DFT results

crystal, space group, theory, remark, "E_mix (ref. VCo and VOs, both Pm-3m) [meV per atom]"
CoOsV2, No. 123, RPA@PBEsol, doubtful: it includes the strain energy of another functional's geometry, -25.88